cubic Fe₇Si (space group Pm-3) / r²SCAN / largest atomic magnetic moment 2.88 Bohr magnetons / saturation magnetic polarisation Js 2.21 T / abs(P(EF)) 39 % / magnetic energy difference ΔE = E_other − EFM (lowest-energy other order) 124.9 meV per magnetic atom